First-principles data

Compound & Symmetry & System & Theory & Remark & Result \\
\hline
Cu3Ge & P63/mmc & (10-10) surface, 13.6 Å film & PBEsol+D3(BJ) & - & electronic DOS in a window of about ±0.2 eV centered on the Fermi energy 0.339 states/eV per atom \\
Cd₂Ir₄MgSi & Amm2, orthorhombic & - & DFT (r2SCAN) & - & ρ 14.41 g cm⁻³; average nearest-neighbor distance 2.629 Å; unit-cell parameter a 6.107 Å; lattice parameter b 6.125 Å; unit cell dimension c 12.89 Å; average distance d_avg from Cd to the 8 nearest atoms 2.755 Å \\
Mg2AlGa3Ge2N8 & Cm & - & DFT (PBEsol) & - & median of the optical transition energies 6.958 eV; energy relative to the composition-weighted average of MgGa₂GeN₄ and MgAl₂GeN₄ in their Amm2 forms 0.991 meV atom⁻¹ \\
AsGa₃InP₃ & Cm, monoclinic & antimony replacing phosphorus (site 2 of 4), 1/12 substitution & DFT (LDA) & doubtful: it includes the strain energy of another functional's geometry & ΔE_sub 0.83 eV \\